HCl-modified (0.9 nm⁻²) reconstructed a-Si₃N₄ surface with NH₂ and NH, recoil ejection of Cl from the surface, single recoil event of 6.127 eV, Cl knocked outward at 0° to the surface normal, starting 0.42 Å below the highest atom, 1 Cl-Si bond to the substrate, 1.16 nm² supercell at 0 K
functional: r²SCAN molecular dynamics
remark: the fragment may still share charge with the slab where its flight was stopped; a learned potential made the glass
maximum restoring force F_max on Cl: 2.55 eV/Å
Cl height change z − z0 at the peak restoring force: 0.57 angstrom
outgoing angle θ_out measured from the normal as the Cl gets clear of the surface: 8 degrees
kinetic energy of Cl parallel to the surface at the moment of escape: 0.04 eV
slab kinetic energy as the Cl atom clears the surface: 0.14 eV
max atomic displacement (slab atoms, at the time of Cl escape): 0.37 angstrom